crystal; symmetry; system; theory; result
Ca₂Pt₂Al; C2/c; Al 2p3/2 core-level photoemission; HSE06 hybrid DFT; electron binding energy with the Fermi level taken as zero 72.24 eV
sigma-phase Ta₂Al; -; Ta 4f core-level photoemission, reference: tantalum, in space group 229; r2SCAN meta-GGA; "electron binding energy with the Fermi level taken as zero 22.09 eV; XPS chemical shift 0.49 eV; initial-state shift 0.42 eV; final-state relaxation component of ΔBE 0.07 eV"
Ca₂Pd₃AuIn₂; P3m1; Ca 2p core-level photoemission, reference: calcium, in space group 225; r2SCAN meta-GGA; "electron binding energy with the Fermi level taken as zero 345.38 eV; XPS chemical shift -0.82 eV; initial-state shift -1.48 eV; final-state relaxation component of ΔBE 0.66 eV"
Ta₂N (ditantalum nitride); P3̄1m; N 1s core-level photoemission, reference: TiN, in space group 225; r2SCAN meta-GGA; "electron binding energy with the Fermi level taken as zero 398.33 eV; XPS chemical shift 1.16 eV; initial-state shift 0.96 eV; final-state relaxation component of ΔBE 0.21 eV"
Zr₃Zn₃N; Fd3̄m; N 1s core-level photoemission, reference: TiN, in space group 225; r2SCAN meta-GGA; "electron binding energy with the Fermi level taken as zero 396.91 eV; XPS chemical shift -0.26 eV; initial-state shift -0.27 eV; final-state relaxation component of ΔBE 0.01 eV"
Mg₂Rh₅GaB₂; P4/mbm; B 1s core-level photoemission, reference: ZrB2, in space group 191; r2SCAN meta-GGA; "electron binding energy with the Fermi level taken as zero 188.11 eV; XPS chemical shift 0.21 eV; initial-state shift 0.49 eV; final-state relaxation component of ΔBE -0.28 eV"
Mo₂C (dimolybdenum carbide); P3̄1m; Mo 3d core-level photoemission, reference: molybdenum, in space group 229; r2SCAN meta-GGA; "electron binding energy with the Fermi level taken as zero 228.01 eV; XPS chemical shift 0.11 eV; initial-state shift 0.31 eV; final-state relaxation component of ΔBE -0.20 eV"
Ta3Sn; Pm-3n; Ta 4f core level, reference: tantalum, in space group 229; r2SCAN meta-GGA; "electron binding energy with the Fermi level taken as zero 22.07 eV; XPS chemical shift 0.47 eV; initial-state shift 0.46 eV; final-state relaxation component of ΔBE 0.00 eV"
Hf5Ga3; P63/mcm; Hf 4f core level, reference: hafnium, in space group 194; r2SCAN meta-GGA; "electron binding energy with the Fermi level taken as zero 14.06 eV; XPS chemical shift -0.14 eV; initial-state shift -0.12 eV; final-state relaxation component of ΔBE -0.02 eV"
Au5Sn; R32; Au 4f core level, reference: gold, in space group 225; r2SCAN meta-GGA; "electron binding energy with the Fermi level taken as zero 84.10 eV; XPS chemical shift 0.10 eV; initial-state shift 0.07 eV; final-state relaxation component of ΔBE 0.03 eV"
La4Ni3O10; I4/mmm; O 1s core level; r2SCAN+U; electron binding energy with the Fermi level taken as zero 528.41 eV
Zr₄Fe₂In₅; P2/m; In 3d core-level photoemission, reference: indium, in space group 139; r2SCAN meta-GGA; "electron binding energy with the Fermi level taken as zero 443.56 eV; XPS chemical shift -0.34 eV; initial-state shift -0.33 eV; final-state relaxation component of ΔBE -0.01 eV"